DFT results

hexagonal In<sub>7</sub>Ga<sub>5</sub>O<sub>18</sub> [P-62m] was studied in DFT (r2SCAN), where its volume equals 11.8 Å³ per atom.

the (110) tetragonal ReAl<sub>2</sub> surface [I4/mmm] was studied in DFT (r2SCAN), where its work function equals 4.17 eV.

hexagonal WRe<sub>3</sub>C<sub>2</sub> [P-6m2] was studied in DFT (r2SCAN), where its shear modulus equals 271 GPa and its Young's modulus equals 666 GPa.

orthorhombic PdTa<sub>12</sub>Mo<sub>11</sub>O<sub>48</sub> [Fmm2] was studied in r2SCAN+U (remark: the magnetic order is undecided), where its net moment equals 0.03 μB per atom.

Within r2SCAN with the RPA's correction, the V<sub>O</sub><sup>0</sup> defect in rhombohedral Li<sub>12</sub>BiNb<sub>3</sub>O<sub>16</sub> [R3m] is found to have an energy of a vacancy of O with the RPA's correction of 1.81 eV.

Within DFT (r2SCAN), HfZr2N4 [Cmcm] is found to have a calculated band gap of 0.26 eV.

Within hybrid DFT (HSE06), rhombohedral BaBeO<sub>2</sub> [R-3c] is found to have a calculated band gap of 5.23 eV.

rhombohedral ScHfN [R3m] was studied in DFT (r2SCAN) (remark: the magnetic order is undecided), where its largest atomic moment equals 0.12 μB, its magnetisation equals 0.03 T and its size of the spin polarisation at Fermi level equals 42 %.